When rhombohedral Ba3Pt2 in R-3m is calculated with r2SCAN+rVV10, the resistivity times mean free path along worst axis is 40.7 ×10⁻¹⁶ Ω m².
When monoclinic Li3Mg2BrO6 in C2/m is calculated with r²SCAN, the distance to the next valence band is 1.31 eV.
When hexagonal LiIr in P-6m2 is calculated with r²SCAN, the shear modulus is 65.9 GPa, the Young's modulus is 173 GPa, the Poisson ratio is 0.32, the density is 12.5 g/cm³, the hydrostatic bulk modulus is 141 GPa and the universal anisotropy index is 4.0.
When monoclinic CaN2F2 in C2/m is calculated with r2SCAN+rVV10 (remark: elastically unstable), the elastic constant (C11) is 76.9 GPa, the elastic constant (C12) is 22.3 GPa, the elastic constant (C13) is 5.5 GPa, the elastic constant (C22) is 75.0 GPa, the elastic constant (C23) is 9.0 GPa and the elastic constant (C33) is 12.5 GPa.
We ran r2SCAN+U on tetragonal CuMg30FeO32 in P4/mmm and found that its elastic constant (C11) is 286 GPa, its elastic constant (C12) is 119 GPa, its elastic constant (C13) is 99.1 GPa, its elastic constant (C33) is 299 GPa, its elastic constant (C44) is 149 GPa and its elastic constant (C66) is 149 GPa.
We ran r²SCAN on orthorhombic La2CeNiPt2Sn3 in Amm2 and found that its mean Bader basin volume (La) is 21.3 Å³, its mean Bader basin volume (Ce) is 20.6 Å³, its mean Bader basin volume (Ni) is 16.5 Å³, its mean Bader basin volume (Pt) is 27.1 Å³ and its mean Bader basin volume (Sn) is 24.7 Å³.
We ran r²SCAN on orthorhombic SmYbS3 in Cmcm and found that its formation energy is -2.23 eV/atom.
When rhombohedral BaCaPBr in R3m is calculated with r2SCAN+rVV10, the mean Bader charge (Ba) is 1.34 e, the mean Bader charge (Ca) is 1.48 e, the mean Bader charge (P) is -1.96 e and the mean Bader charge (Br) is -0.87 e.
When rhombohedral Cs2Ca(CO3)2 in R-3m is calculated with r²SCAN, the mean Bader basin volume (Cs) is 32.1 Å³, the mean Bader basin volume (Ca) is 12.1 Å³, the mean Bader basin volume (C) is 3.5 Å³ and the mean Bader basin volume (O) is 16.3 Å³.
We ran r²SCAN on orthorhombic AcTiAsO2 in Cmcm and found that its reflectance (450 nm) is 38 %, its reflectance (550 nm) is 32 %, its reflectance (633 nm) is 32 % and its reflectance (650 nm) is 32 %.
We ran r2SCAN+U shifted to the HSE06 gap on cubic Cs2TlCrF6 in Fm-3m and found that its onset of direct absorption at 10 per μm is 6.59 eV, its direct absorption at 589 nm is 0.00 per μm and its efficiency of an ideal solar cell 0.5 μm thick by direct absorption is 0.0 %.
When hexagonal Zr2BiP in P63/mmc is calculated with r²SCAN, the volume is 22.0 Å³/atom.